Simulation summary

We ran DFT (r2SCAN) on the FeZn2 (001) surface [I4_1/amd, #141] (5.4 Å thin film) and found that its net magnetic moment is 0.9 μB/atom.

We ran DFT (r2SCAN) on the (001) surface of LaSn [Cmcm] (8.8 Å film) and found that its mean distance to the nearest neighbour is 3.102 Å, its distance between the film's outermost nuclei is 6.815 Å and its shortest distance between two atoms is 2.903 Å.

When a neutral Ag vacancy in LiSr2AgO4 [P4/mmm, #123] (32-atom simulation cell) is calculated with PBEsol+SOC, the net spin moment of the cell is 2.998 μB, the largest spin moment on one atom is 0.498 μB and the largest orbital moment on one atom, in size is 0.011 μB.

We ran DFT-PBEsol on a neutral Mo vacancy (site 1 of 7) in ordered W0.0625Mo0.9375 [Cmmm, #65] (32-atom simulation cell) and found that its density of states within about 0.4 eV of the Fermi level is 0.660 states/eV per atom.

When the Y2VAsO8 (100) surface [I-4m2, #119] (3.5 Å thin film) is calculated with DFT (r2SCAN), the ionization energy is 7.4 eV.

We ran optB88-vdW on I substituting for S in BaCu3S3 [R-3] (1 in 12) (remark: doubtful: it includes the strain energy of another functional's geometry) and found that its substitution energy is -0.1 eV.

We ran r2SCAN+rVV10 on a neutral Ba vacancy in monoclinic Ba2CoSi2O7 (pure-element reservoirs, 24-atom supercell) and found that its formation energy is 7.8 eV.

When the (100) surface of KNaCdSnS4 [I-4] (17.4 Å film) is calculated with hybrid DFT (HSE06), the electron affinity is 3.8 eV.

When La5AgS8 [I-4, #82] is calculated with DFT (r2SCAN), the lattice constant a is 8.703 Å and the lattice constant c is 8.795 Å.

When MnAl3 [Fmmm, #69] is calculated with hybrid DFT (HSE06), the theoretical band gap is 0.0 eV. In the lab, MnAl3 (phase not stated) shows a band gap of 0 eV (metallic, no gap).

When a neutral Ba vacancy in BaCu4Se3 [Cmcm, #63] (pure-element reservoirs, 32-atom supercell) is calculated with optB88-vdW (remark: doubtful: it includes the strain energy of another functional's geometry), the formation energy is 5.5 eV.

We ran DFT-PBEsol on a (010) slab of La2SnSe (≈12-Å-thick layer, indices in the ordered crystal's lattice basis) and found that its theoretical band gap is 0.0 eV.

When Ir4Cu [I4/m, #87] is calculated with HSEsol, the elastic constant C33 is 562.7 GPa, the elastic constant C44 is 235.0 GPa and the Poisson's ratio (Hill average) is 0.271.

We ran DFT-PBEsol on Hf4Zr3N8 [C2/m, #12] and found that its density of states within about 0.4 eV of the Fermi level is 0.207 states/eV per atom.

We ran hybrid DFT (HSE06) on the BaCuSeF (100) surface [P4/nmm, #129] (4.2 Å thin film) and found that its theoretical smallest direct gap is 1.999 eV. Measurements on BaCuSeF (P4/nmm) find a band gap of 3.0 eV (298 K, bulk, undoped).

We ran PET-OMat-S (machine-learned potential) on Mo incorporated on the Al sublattice in Heusler NbRu2Al (1-in-8 replacement) and found that its substitution energy is 2.7 eV.

When Si incorporated on the Ti sublattice in delta′-dititanium nitride (5% Si doping) is calculated with DFT-PBEsol, the density of states within about 0.4 eV of the Fermi level is 0.484 states/eV per atom.

When Al substituting for Ge (site 2 of 2) in SnGeTe2 [Pm] (1 in 8) is calculated with PET-OMat-S (machine-learned potential), the substitution energy is 0.0 eV.

We ran MACE-MPA-0 (machine-learned potential) on P incorporated on the S sublattice in BaAu2SnS4 [I222, #23] (1-in-16 replacement) and found that its substitution energy is 1.1 eV.

When a neutral N vacancy in MgZr3N [Pm-3m, #221] (35-atom simulation cell) is calculated with hybrid DFT (HSE06), the density of states within about 0.4 eV of the Fermi level is 0.498 states/eV per atom.

When MnPd10 [C2/m, #12] is calculated with SevenNet-l3i5 (machine-learned potential), the bulk modulus is 148 GPa.

When Ni incorporated on the Al sublattice in LaGa6Al [P4/mmm, #123] (1-in-4 replacement) is calculated with hybrid DFT (HSE06), the density of states within about 0.4 eV of the Fermi level is 0.303 states/eV per atom.

We ran hybrid DFT (HSE06) on Ti5In6 [Immm] and found that its density of states within about 0.4 eV of the Fermi level is 0.488 states/eV per atom.

We ran SevenNet-l3i5 (machine-learned potential) on Mg2Sc2Pd [I4/mmm, #139] and found that its shear modulus (Hill average) is 13.69 GPa, its Young's modulus (Hill average) is 37.59 GPa, its elastic constant C11 is 76.26 GPa, its elastic constant C12 is 36.06 GPa, its elastic constant C13 is 43.35 GPa and its elastic constant C33 is 52.96 GPa.

When the (010) surface of Co2PtNi3 [Amm2] (7.7 Å film) is calculated with DFT (r2SCAN), the work function is 4.5 eV.

When VNbO4 [C2/c, #15] is calculated with HISS, the theoretical widest gap near the Fermi level is 3.232 eV, the theoretical gap between filled and empty levels is 3.232 eV and the largest spin moment on one atom is 1.642 μB.

When the (010) surface of TaNbAu2 [Cmm2] (8.4 Å film) is calculated with MS-B86bl, the work function is 4.5 eV.

When the RbICl (100) surface [P-1, #2] (18.3 Å thin film) is calculated with DFT-PBEsol, the surface energy is 0.2 J/m2.

When P incorporated on the Se sublattice (2-fold site) in PtTeSe4 [C2/m, #12] (1-in-24 replacement) is calculated with N12, the density of states within about 0.4 eV of the Fermi level is 0.377 states/eV per atom.

When Be4Sn4P4Bi3Sb [P1, #1] is calculated with AM05, the theoretical band gap is 0.0 eV.

When the ZrTi4Mn (110) surface [C2/m, #12] (7.8 Å thin film) is calculated with DFT-PBEsol (remark: doubtful: the cells may differ in a second way, such as a distortion that only some of them made, so their differences needn't come from the stated change), the work function is 3.8 eV.

When a nanosheet of TaSn3S6Se2 [Pm, #6] (1L nanosheet) is calculated with HISS (remark: doubtful), the work function is 5.5 eV.